1. subsurface interstitial F under the Si/Ti-terminated TiSi(210) surface, axes b < c < a, the most weakly bound atom of an adsorbed layer of 10.3 F atoms/nm² (10 per cell), with the others left on the surface, most stable site up to 2.15 Å deep: rev-vdW-DF2 (remark: this method missed its lab check on pure metals; metastable, as a structure with a displaced host atom lies over 1 eV lower; reference state: metastable, as a structure with a displaced host atom lies lower) E_rel with respect to F_ads 2.29 eV
2. subsurface interstitial F under the Al/Co-terminated CoAl(110) surface, the most weakly bound atom of an adsorbed layer of 4.4 F atoms/nm² (3 per cell), with the others left on the surface, most stable site up to 2.15 Å deep: rev-vdW-DF2 (remark: this method missed its lab check on pure metals) E_rel with respect to F_ads 4.36 eV